Compound & Case & Theory & Remark & Shortest bond length Si-Co [Å] & Longest bond length Si-Co [Å] & Bond length Si-Si [Å] & Bond length Si-Si (to the adsorbate) [Å] \\
\hline
clean Si-Co-Si trilayer-terminated CoSi$_{2}$(111) & surface Si atom (bonded to 3 Co and Si, and to Si of the adsorbate; level with the adsorbate-free surface's top heavy atom) beside reacted SiI4 (split into I2Si (on Co and Si) and 2 × I (on Co and Si)), at a coverage of 0.91/nm² & r2SCAN+rVV10 & other products may be lower & 2.21 & 2.35 & 2.57 & 2.36 \\